Simulation summary

[WC] Cu3CsS2 (P-3m1, no. 164), uniaxial [1-100] strain of -4.5%, laterally clamped (remark: doubtful): electron band mass = 0.47 m0
[PET-OMat-S (machine-learned potential)] NiMn3N (P4/mmm, no. 123): elastic modulus C44 = 57.35 GPa, Poisson's ratio (Hill) = 0.299, isotropic aggregate VP = 5.813 km/s, polycrystalline transverse sound velocity = 3.112 km/s, Debye characteristic temperature from elastic data = 463.5 K
[r2SCAN meta-GGA] NbTaSe5 (Cmcm, no. 63), pressurized to 1 GPa: DOS near EF (about ±0.4 eV) = 0.465 states/eV per atom
[DFT (PBE)] ordered NiSe0.25Te0.75 (P-3m1, no. 164), ordered P-3m1 structure with 25% unlike-atom pairs: volume per atom = 17.7 A^3/atom